Formula  Symmetry  Case  Method  Remark  Result
orthorhombic TiGe  Immm  -  DFT-PBEsol  without LO-TO splitting  top zone-centre optical mode 304 cm-1
triclinic ordered Mo0.25W0.75SSe  P1  -  rVV10  -  formation energy -0.71 eV/atom
rhombohedral ordered Cd0.25Hg0.25Zn0.5S  R3m  -1.5% uniaxial strain parallel to [11-20]  MACE-MPA-0 (machine-learned potential)  -  strain energy 0.939 meV/atom; uniaxial stress (tension positive) -0.863 GPa
rhombohedral NbKCl6  R-3  pressure: 8 GPa  GAM  -  calculated min. direct gap 2.163 eV